Na3Si3N5 (space group #4) / HSE06 hybrid DFT / net magnetic moment 0.00 μB/atom
MgYLaO4 (space group #57) / r2SCAN meta-GGA / net magnetic moment 0.00 μB/atom
CoFeTi2Si (space group #1) / r2SCAN meta-GGA (remark: the magnetic order is undecided) / net magnetic moment 0.42 μB/atom
IrSi (space group #198) / r2SCAN meta-GGA / net magnetic moment 0.00 μB/atom
PtMn2SrTe6 (space group #6) / r2SCAN meta-GGA / net magnetic moment 0.00 μB/atom
IrMg3O5 (space group #2) / r2SCAN meta-GGA / net magnetic moment 0.00 μB/atom
Pd13Co2Th5 (space group #12) / r2SCAN meta-GGA / net magnetic moment 0.00 μB/atom
In2AsN (space group #122) / r2SCAN+rVV10 / net magnetic moment 0.00 μB/atom
Pb2F3 (space group #129) / r2SCAN+rVV10 / net magnetic moment 0.00 μB/atom
ZnAl2S4 (space group R3) / r2SCAN meta-GGA / net magnetic moment 0.00 μB/atom
MoAu4Te4 (space group #2) / r2SCAN+rVV10 / net magnetic moment 0.00 μB/atom
GeReSeS2 (space group P21/c) / vdW-DF-cx / net magnetic moment 0.00 μB/atom
Sc7Si3 (space group #123) / r2SCAN meta-GGA (remark: the magnetic order is undecided) / net magnetic moment 0.05 μB/atom
HfAg2SiO5 (space group #129) / r2SCAN meta-GGA / net magnetic moment 0.00 μB/atom
Mn4CrC3 (space group #63) / GGA-PBEsol (remark: the magnetic order is undecided) / net magnetic moment 0.00 μB/atom
Sc2MgS4 (space group #10) / r2SCAN meta-GGA / net magnetic moment 0.00 μB/atom
PmP2O6Br (space group #4) / r2SCAN+rVV10 (remark: 4f moments left out) / net magnetic moment 0.00 μB/atom
Ti4N5 (space group #87) / r2SCAN meta-GGA / net magnetic moment 0.00 μB/atom
Ti2PN (space group Pbam) / r2SCAN+rVV10 / net magnetic moment 0.00 μB/atom
NiCo3 (space group #221) / r2SCAN meta-GGA / net magnetic moment 1.57 μB/atom
IrNi2Fe2 (space group #139) / r2SCAN meta-GGA / net magnetic moment 1.68 μB/atom
NbGe6 (space group #139) / r2SCAN meta-GGA / net magnetic moment 0.00 μB/atom
V5Mg11O16 (space group #123) / r2SCAN+U / net magnetic moment 0.00 μB/atom
In2WN4 (space group I-42d) / r2SCAN meta-GGA / net magnetic moment 0.00 μB/atom